clean (010)-oriented NiSi surface (Pnma convention, b shorter than a and c), O atom (bonded to H and C, and to Si of the surface) of intact adsorbed iPrOH, coverage 0.89 per nm²
functional: r2SCAN+rVV10
remark: the thin slab distorts; the surface is metastable, as it has a lower form
bond distance R(O–H): 1.00 Å
bond distance R(O–C): 1.50 Å
r(O_ads–Si_surf): 1.85 Å
perpendicular height above the outermost heavy atom of the adsorbate-free substrate: 1.6 Å

an isolated pair of neutral Ga and Pd atoms, lowest electronic state found, spin-unrestricted
functional: scalar-relativistic r2SCAN
⟨S²⟩ at 0.3 Å: 0.75
⟨S²⟩ at 0.35 Å: 0.76
⟨S²⟩ at 0.4 Å: 0.76
⟨S²⟩ at 0.45 Å: 0.76
⟨S²⟩ at 0.5 Å: 3.75
⟨S²⟩ at 0.6 Å: 0.76

gas-phase reaction SiMe2(OMe)2 + NH3 → SiMe2(NH2)(OMe) + MeOH
functional: ωB97M(2)//PBE0-D3(BJ)
remark: not checked against measurements
enthalpy change of the reaction at 298 K: 51.3 kJ mol⁻¹

beta-Ga2O3 [C2/m], Fe on Ga's site, octahedral Ga site, neutral, 5 unpaired electrons, 1e20 defects/cm³
functional: r2SCAN + T-matrix and Boltzmann transport
remark: this method missed its lab check; leaves out scattering by the defect's spin or reorientation; the change in the bonds probably reaches beyond the atoms calculated; the longest shear waves are probably too slow
average phonon-defect scattering rate at 1 THz: 0.012 ns⁻¹

GaN(0001)-2×2, N adatom structure, H-covered, reaction GeH4(g) + H* → GeH3* + H2(g) (exchange with a surface group; the molecule's H atom bonds to the surface group's H atom, and the rest of the molecule stays on the surface) at a surface N adatom, 1.05 nm² cell
functional: r2SCAN+rVV10
remark: not checked against measurements
adsorption energy before reaction (negative if bound): -0.29 eV
reaction energy from separated reactants to separated products: 0.05 eV
pre-desorption reaction energy, from separated reactants to adsorbed products: -0.03 eV
E$_{des}$ (product): 0.08 eV

near-interface O vacancy in SiO$_{2}$/Si$_{3}$N$_{4}$, 0.2 Å into the amorphous SiO2 from interface 2, at a site bonded to 2 Si
functional: hybrid DFT (HSE06)
remark: one site in one model
total spin magnetic moment (q = 0): 0.00 μ_B
shortest Si–Si internuclear distance across the vacancy with defect charge q = 0: 2.30 Å

isolated neutral Y–Rh atom pair, lowest electronic state found, relative to the separate atoms
functional: scalar-relativistic LDA
remark: not checked against measurements
interaction energy at a separation of 0.3 Å: 10457.1 eV
interaction energy at a separation of 0.35 Å: 7102.3 eV
interaction energy at a separation of 0.4 Å: 5038.2 eV
interaction energy at a separation of 0.45 Å: 3534.0 eV
interaction energy at a separation of 0.5 Å: 2543.2 eV
interaction energy at a separation of 0.6 Å: 1429.4 eV

initially bare InP(110), after adsorbing 0.7 HBr per nm², 1.47 nm² cell
functional: r2SCAN+rVV10
initial mean Bader charge of surface In later bonded to 1 added Br: 0.87 e
post-modification mean Bader charge of surface In bound to 1 added Br: 1.08 e
⟨d(In–P)⟩ of the intact back bonds before modification for surface In bonded to 1 of the added Br atoms: 2.512 Å
mean In–P back-bond length after modification, intact back bonds of surface In bonded to 1 added Br: 2.569 Å

monoclinic HfO2 [P21/c], Mg on Hf's site next to a vacancy of O, charge +1, spin 1/2, on the O site with 3 Hf at a mean 2.08 Å, about C1 symmetry
functional: r2SCAN on HSE06 geometries
remark: this charge is never the stable one
net spin magnetization summed over all Hf sites: -0.03 electrons
net spin magnetization summed over all Mg sites: 0.00 electrons
net spin magnetization summed over all O sites: 1.03 electrons

a-Ga-Zn-O (cation ratio Ga:Zn = 1:2), O atom (bonded to 4 Zn; 3.93 Å from the defect) at an O vacancy holding two H (charge +2; as one H on metal and a hydroxyl; the missing O was bonded to 2 Ga and 1 Zn; nearest metals Ga at 1.8 Å, Ga at 1.9 Å, Zn at 2.3 Å, Zn at 2.7 Å and Zn at 3.6 Å)
functional: DFT (r2SCAN)
remark: not checked against measurements; a learned potential made the glass; without the cell's charged background, about 0.2 eV higher per unit of positive charge; with the core hole its sign may differ
ΔE$_{B}$(O 1s, initial state) with respect to the pristine-film O average: -0.29 eV
initial-state ΔBE(O 1s) vs. the same atom without the defect: 0.11 eV

one tin atom replacing aluminum in the outermost plane of the aluminum-terminated (110) face of gamma-TiAl, indices of the four-atom cell
functional: RPBE on rescaled rev-vdW-DF2 geometries
remark: the same calculation in rev-vdW-DF2 missed its lab check on pure metals
substitution energy E$_{sub}$ (Sn from solid α-Sn, Al to solid Al): -0.43 eV
E$_{seg}$ (vs. equivalent site 5.5 Å deep, negative when this site is preferred): -0.84 eV

Ni substituting for Al at the Σ3 (112)[1$\bar{1}$0] symmetric tilt grain boundary in CsCl-type RuAl, 4.59 solute atoms per nm²
functional: r2SCAN + Landauer transport
remark: this method missed its lab check on pure metals' clean boundaries; a lower, rearranged form isn't counted; the solute changed the boundary's structure; may not be converged
solute-induced increase in specific grain boundary resistance: 0.645 fΩ m²
specific resistance: 1.30 fΩ m²
average electron reflection coefficient: 64.0 %
Landauer conductance per unit area: 0.4922 ×10¹⁵ S/m²